Calculations on the etch step (*O)2SiF2 + PF5(g) → (*O)SiF3 + *OPF4 (PF5 breaking the Si-O back bond) on geminal-silanol-terminated α-quartz SiO2(0001) (9.7 OH nm⁻²) (A_cell = 1.44 nm²) with r2SCAN+rVV10 (remark: charges from the smooth valence density) yield a transition-state Bader charge q of the reacting oxygen atom of -1.55 e, a transition-state Bader charge q of the reacting silicon atom of 3.27 e, a transition-state Bader charge q of the reacting phosphorus atom of 3.85 e and a transition-state Bader charge q of the reacting fluorine atom of -0.82 e.